{"compound": "chalcopyrite ZnSnSb2", "method": "SOGGA", "mean atomic volume [A^3/atom]": 30.7}
{"compound": "In5GaAs6", "space_group": "C222", "method": "AM05", "remark": "doubtful: it includes the strain energy of another functional's geometry", "enthalpy of formation [eV per atom]": -0.23}
{"compound": "YGaAl2N4", "space_group": "Pmm2", "method": "PET-OMat-S (machine-learned potential)", "remark": "without LO-TO splitting", "maximum zone-center phonon frequency (no LO-TO splitting) [1/cm]": 684}
{"compound": "Ca2Pd", "space_group": "I4/mmm", "method": "SevenNet-0 (machine-learned potential)", "bulk modulus B [GPa]": 27}
{"compound": "antiperovskite Gd3AlC", "system": "-3.6% biaxial strain in the (001) plane, other dimensions held", "method": "SevenNet-0 (machine-learned potential)", "energy relative to the unstrained structure [meV per atom]": 40.30, "average in-plane normal stress (+ tensile, − compressive) [GPa]": -8.318}
{"compound": "ordered NiSn0.5Ge1.5", "space_group": "Pn-3m", "method": "HSE06", "mean atomic volume [A^3/atom]": 16.5}
{"compound": "Sc2PdAu3", "space_group": "P4mm", "method": "OFR2", "electronic density of states near the Fermi level (within about 0.2 eV) [states/eV per atom]": 0.458}
{"compound": "LiFeF6", "space_group": "R-3", "system": "+3.6% shear strain between [0001] and [11-20]", "method": "MS-PBEl", "largest on-site spin moment [μ_B]": 2.307}
{"compound": "ordered Sc2Si1.5Ge0.5O7", "space_group": "Pm", "method": "r2SCAN", "static dielectric constant κ": 13.3}
{"compound": "Cd2Sn3O8", "space_group": "C2/m", "method": "HISS", "computed band gap Eg [eV]": 4.06}
{"compound": "MgMnSn", "space_group": "P4/nmm", "method": "PET-OMat-S (machine-learned potential)", "mean atomic volume [A^3/atom]": 20.1}
{"compound": "ordered Ga1.5Al0.5NP", "space_group": "Cm", "system": "+0.75% uniaxial strain along [010]", "method": "PET-OMat-S+D3(BJ) (machine-learned potential)", "mean atomic volume [A^3/atom]": 15.3}
{"compound": "TaIrCu4", "space_group": "F-43m", "method": "r²SCAN+rVV10", "remark": "doubtful: it includes the strain energy of another functional's geometry", "enthalpy of formation [eV per atom]": -0.17}
{"compound": "BaSrFeTaO6", "space_group": "F-43m", "method": "PBE0", "remark": "not the ground state", "bulk modulus B [GPa]": 174}
{"compound": "CaCdHgF6", "space_group": "Imm2", "method": "r2SCAN", "static dielectric constant κ": 8.5}
{"compound": "CaScLi2Ga2", "space_group": "P-3m1", "system": "on the lattice of CaScCu2Ga2", "method": "HSE06", "electronic density of states near the Fermi level (within about 0.2 eV) [states/eV per atom]": 0.425}
{"compound": "Ti3NiRh2", "space_group": "P4/mmm", "method": "r2SCAN", "remark": "without LO-TO splitting", "maximum zone-center phonon frequency (no LO-TO splitting) [1/cm]": 265}
{"compound": "Ca2Cd3Se4Te", "space_group": "Cm", "system": "+2.25% uniaxial strain along [100], other dimensions held", "method": "PBEsol", "remark": "without LO-TO splitting", "maximum zone-center phonon frequency (no LO-TO splitting) [1/cm]": 200}
{"compound": "Li3HfZr2Se6", "space_group": "P-31m", "method": "r2SCAN", "enthalpy of formation [eV per atom]": -1.53}
{"compound": "NaInRuH6", "space_group": "P312", "method": "HSE06", "remark": "doubtful", "harmonic mean of the directional hole effective masses [m₀]": 5.328}
{"compound": "CaV2O6", "space_group": "C2/m", "system": "-1% uniaxial strain along [001]", "method": "TPSSh", "computed min. direct gap [eV]": 3.910}
{"compound": "K2CdZrO4", "space_group": "I-4", "method": "DD-r²SCANH", "computed band gap Eg [eV]": 5.80}
{"compound": "Ag2HgGeS4", "space_group": "I-42m", "method": "PBEsol+D3(BJ)", "enthalpy of formation [eV per atom]": -0.29}
{"compound": "tetragonal scheelite BiVO4", "method": "PBEsol", "frequency of the lowest Γ-point optical mode (negative values denote imaginary frequencies) [1/cm]": 69.74, "average electronic part of the relative permittivity": 7.199, "n∞ (orientational average)": 2.683, "optical birefringence (extraordinary minus ordinary)": -0.223, "lab value": "BiVO4 (phase not stated): refractive index 2.45 (at 670 nm, mean index)"}
{"compound": "BeGeAs2", "space_group": "I-42d", "method": "HISS", "mean atomic volume [A^3/atom]": 19.5}
{"compound": "CdSc2O4", "space_group": "P-42m", "method": "MS2", "effective mass of electrons [m₀]": 0.47}
{"compound": "Pt2NiAl3", "space_group": "R3m", "system": "+1% biaxial strain in the (11-20) plane", "method": "r2SCAN", "computed band gap Eg [eV]": 0.00}
{"compound": "Mg2CdO3", "space_group": "P4/nmm", "method": "M06-SX", "computed band gap Eg [eV]": 2.58}
{"compound": "TiSnS4", "space_group": "P-3m1", "system": "+2.25% biaxial strain in the (0001) plane", "method": "r²SCAN+rVV10", "computed band gap Eg [eV]": 0.60}
{"compound": "InGaBP3", "space_group": "P6_3mc", "system": "-3% biaxial strain in the (0001) plane", "method": "GAM", "frequency of the lowest Γ-point optical mode (negative values denote imaginary frequencies) [1/cm]": 45.82}
{"compound": "PtPdNi2", "space_group": "Cmmm", "method": "PBEsol", "net magnetic moment μ [μ_B/atom]": 0.54}
{"compound": "NaRuF6", "space_group": "R-3", "system": "-0.5% biaxial strain in the (0001) plane", "method": "PET-OMat-S (machine-learned potential)", "remark": "doubtful: it relaxed to a cell whose proportions differ from the given one's by over 8%", "mean atomic volume [A^3/atom]": 16.9}